DFT results

When Pd solute atom at an Al lattice site, coherent TB on (111), in cubic Al (space group Fm3̄m, cubic) is calculated with r2SCAN (VASP), the net atomic charge of Pd from Bader analysis, site nearest the fault plane is -2.0 e, the minimum Pd–Al separation for the site nearest the fault plane is 2.791 Å, the off-site shift Δr(Pd) at the site closest to the fault is 0.00 Å, the Bader charge of Pd far from the fault is -2.0 e, the distance from Pd to its nearest Al neighbor in the bulk-like region far from the fault is 2.785 Å and the distance of the Pd atom from its ideal site in the bulk-like region far from the fault is 0.00 Å.
We ran GGA-PBEsol on cleavage fracture on a (110) plane decorated with Pd_Fe substitutional defects in cubic Fe (space group Im3̄m, cubic) (4.55 Pd per nm² or 1 per 4 primitive cells of the plane, neutral cell, cut between atomic planes 1.97 Å apart, with Pd on the relaxed surface after cleaving) and found that its QTAIM atomic charge q(Pd) is -0.67 e, its d_min(Pd-Fe) is 2.415 Å, its Pd height above the topmost host atom is 0.02 Å and its local magnetic moment on Pd is 0.43 μ_B.
We ran r²SCAN on vacancy-mediated palladium diffusion in tetragonal CuAl₂ (space group I4/mcm, tetragonal) (on Al's site, paired with a vacancy of Al) and found that its Bader atomic charge of palladium in the transition-state configuration is -1.03 e, its m_Pd at the TS is 0.0 μ_B, its saddle-point relaxation volume is -3.3 Å3, its minimum Pd-Cu distance at the transition state is 2.48 Å and its minimum Pd-Al distance at the transition state is 2.56 Å.
We ran r²SCAN on vacancy-mediated palladium diffusion in cubic NiAl (space group Pm3̄m, cubic) (on Ni's site, paired with a vacancy of Ni) and found that its Q_Bader(Pd), lowest-energy state is -2.57 e, its magnetic moment of the palladium atom in the minimum-energy configuration is 0.0 μ_B, its ground-state relaxation volume is 2.7 Å3, its shortest Pd-Al distance in the lowest-energy state is 2.53 Å and its shortest Pd-Ni distance in the lowest-energy state is 2.84 Å.